Calculated properties

orthorhombic RbFeCl4 (rubidium tetrachloroferrate(III)) in Amm2, no. 38 / r²SCAN+U+rVV10 / E_f -1.4 eV/atom
rhombohedral BeAl2O4 (beryllium aluminate) in R3m, no. 160 / PBE0 / E_f -3.1 eV/atom [experiment: BeAl2O4 (chrysoberyl, Pnma): formation enthalpy -2298.5 kJ/mol, or -3.4032 eV/atom (298 K)]
tetragonal KMn2Zn2As3 in P4mm, no. 99 / HSE06 / largest site-resolved magnetic moment 4.24 Bohr magnetons / μ0M 0.00 T / magnetic energy difference ΔE = E_other − EFM (lowest-energy other order) -293 meV per magnetic atom
tetragonal NaHgTl2 in P4/mmm, no. 123 / r2SCAN / ρ_calc 9.77 g/cm^3 / formation energy with respect to competing phases 27 meV per atom / atomization energy per atom 1.55 eV/atom / DOS at the Fermi level 0.41 per eV per atom
rhombohedral Mg5O3(TeO3)2 in R32, no. 155 / r²SCAN+rVV10 / modulus of elasticity in shear 36 GPa / modulus of elasticity in tension 86 GPa
tetragonal BaCu2P4 in I4/mmm, no. 139 / PBE / ρ_calc 4.77 g/cm^3 / atomization energy per atom 3.72 eV/atom / DOS at the Fermi level 0.29 per eV per atom
Li4Ag2In in C2/m / r²SCAN+rVV10 / E_f -0.2 eV/atom
LuCl3 in R-3 / PBE / ρ_calc 3.40 g/cm^3 / formation energy with respect to competing phases -1095 meV per atom / atomization energy per atom 4.40 eV/atom [experiment: LuCl3 (monoclinic, C2/m): density 3.98 g/cm³ (298 K, X-ray density)]
orthorhombic Cs2Na3TlO4 in Ibam, no. 72 / r2SCAN / first-step weight loss due to O2 release 2.7 %
orthorhombic CrBrCl in Pmn2_1, no. 31 / r2SCAN / average volume per atom 26 Å³ per atom
Nd3Re2B10 in P2/m / PBE (remark: 4f moments left out) / magnetization M 0.0 μB/atom
MnF2 in Fd-3m / r2SCAN / E_f -2.8 eV/atom [experiment: MnF2 (P42/mnm): formation enthalpy -190 kcal/mol (298 K)]
triclinic KMgNiF7 in P-1, no. 2 / r2SCAN / first-step weight loss due to F2 release 3.7 %
cubic TiFeRuGe in F-43m, no. 216 / r2SCAN / incompressibility 237 GPa
monoclinic Mn3In2TeO12 in C2, no. 5 / r2SCAN / E_f -1.8 eV/atom
hexagonal KZnP in P6_3/mmc, no. 194 / LAK / ρ_calc 3.05 g/cm^3 / formation energy with respect to competing phases -121 meV per atom
orthorhombic LiB2C2 in Pnnm, no. 58 / r2SCAN / E_f -0.1 eV/atom
tetragonal Tl2HfO2F2 in I4/mmm, no. 139 / HSE06 / calculated smallest direct band-gap energy Eg,dir 4.20 eV / ρ_calc 8.23 g/cm^3 / formation energy with respect to competing phases 42 meV per atom
monoclinic Ag2PS3 (silver hexathiohypodiphosphate) in C2/m, no. 12 / PET-MAD, harmonic (on a structure that the potential relaxed and DFT didn't) / wavenumber of the lowest-lying q = 0 optical phonon computed with an ML potential (negative for an unstable mode) -13 cm⁻¹ / highest zone-centre mode wavenumber from an ML force field neglecting LO/TO splitting 546 cm⁻¹ / phonon ω_min over cell-doubling q (ML potential, < 0 if imaginary) -13 cm⁻¹ / frequency of the most unstable phonon mode with a machine-learned interatomic potential (negative, or 0 if all modes are stable) -13 cm⁻¹ / highest phonon wavenumber calculated with a machine-learning force field 571 cm⁻¹
NiSBr in Pmmn / r²SCAN+rVV10 / magnetization M 0.0 μB/atom
LiFeCr2O7 in C2 / r²SCAN+U / magnetization M 0.3 μB/atom
trigonal Cs2IrF6 (cesium hexafluoroiridate(IV)) in P-3m1, no. 164 / r2SCAN / ρ_calc 5.65 g/cm^3 / formation energy with respect to competing phases -61 meV per atom / atomization energy per atom 3.98 eV/atom
orthorhombic CsCd2AlTe4 in C222_1, no. 20 / r2SCAN / ρ_calc 5.09 g/cm^3 / formation energy with respect to competing phases 48 meV per atom / atomization energy per atom 2.68 eV/atom
rhombohedral Cs2TeF6 in R3m, no. 160 / r2SCAN / ρ_calc 4.04 g/cm^3 / atomization energy per atom 3.59 eV/atom